Calculated properties

NbW2S4Te2 (Cm), sheet, 1 layer / HSE06 (remark: doubtful: it includes the strain energy of another functional's geometry) / E_f -0.7 eV/atom
GeO2, (001) film, about 10 Å thick, with Te for the outermost O / PBEsol / mean NN distance 1.867 Å / vertical distance between the top and bottom atoms 11.40 Å / nearest-neighbor distance between a substituted site and the rest of the film 2.534 Å
ZrTe3 (P21/m) / HISS / density of states N(E) averaged over approximately E_F ± 0.2 eV 0.163 states/eV per atom
CdHg4Zn3S8 (P3m1), neutral Hg vacancy (site 3 of 4), 48-atom cell, from the pure elements / PBEsol (remark: doubtful) / ΔE_f 2.3 eV
CdS (R3m), (11-20) surface, 4.1 Å film / LDA / valence band maximum below the vacuum level 6.2 eV; vs experiment: CdS (phase not stated): ionisation energy = 7.26 eV (photothreshold)
Ba2SrCr2O8 (R3m), neutral Ba vacancy (6-fold site), 26-atom cell, from the pure elements / r2SCAN-L (remark: doubtful: it includes the strain energy of another functional's geometry) / ΔE_f 5.9 eV
Cl1 Cs5 F4 (C2/m) / PBEsol / VRH shear modulus G 8.54 GPa / E_Hill 22.25 GPa / Poisson's ratio from the Hill-averaged bulk and shear moduli 0.302 / speed of sound (longitudinal, polycrystalline) 2.611 km/s / transverse elastic wave velocity in the polycrystal 1.389 km/s
Al2 As1 B1 P2 (I-4m2) / PET-OMAD-S+D3(BJ) (machine-learned potential) / lowest zone-centre optic mode frequency (negative when imaginary) 89.19 cm-1
ruthenium nickel silicide RuNiSi (Pnma) / MACE-MPA-0 (machine-learned potential) / VRH shear modulus G 105.0 GPa / E_Hill 274.4 GPa / frequency of the highest optical mode at Γ in the computed cell 346.8 cm-1 / Poisson's ratio from the Hill-averaged bulk and shear moduli 0.307 / speed of sound (longitudinal, polycrystalline) 6.577 km/s / transverse elastic wave velocity in the polycrystal 3.470 km/s
Ge1 Pt2 Si2(010) slab (P21/m), 3.6 Å thin film / HSE06 (remark: doubtful: it includes the strain energy of another functional's geometry) / surface energy σ 1.0 J/m²
ordered W0.25Mo0.75SeTe, two-dimensional structure / HSEsol (remark: doubtful) / E_vac − E_CBM 4.1 eV
Sc-Ni-Cu compound ScNiCu (Cmcm) / PBEsol+DMFT / calculated band gap E_g 0.0 eV